A (100)-oriented surface of tetragonal HgSn<sub>2</sub>S<sub>3</sub> in I4/mmm (7.9 Å film) was studied in HSE03+SOC, where its calculated band gap equals 1.7 eV. Within optB88-vdW, the (100) surface of VWRu in P4/nmm (4.5 Å film) is found to have a calculated band gap of 0.0 eV.